Simulation summary

[PBE0] SnZnAg2STe3 (space group Cm, #8), under biaxial strain of -2% in the (001) plane: calculated direct band gap = 1.077 eV
[DFT-r2SCAN] Zn4HgCdS6 (space group P3m1, #156): volume per atom = 21.5 Å3/atom
[DFT-PBEsol] Hf2PdPtGe2 (space group Pmc21), on the lattice of Nb2PdPtGe2: mean NN distance = 2.539 Å, mean Hf-site bond distance (CN = 15) = 3.009 Å
[r2SCAN+rVV10] PtSn2Te6 (space group P-3m1, #164): formation enthalpy = -0.25 eV per atom